Computed values

Q: What does ωB97X-D3(BJ) give for gaseous MeCH=NH (name: ethanimine)?
A: The Hirshfeld charge on the CH3 group is 0.06 e, the Hirshfeld charge on the CH group is 0.09 e and the Hirshfeld charge on the NH group is -0.14 e.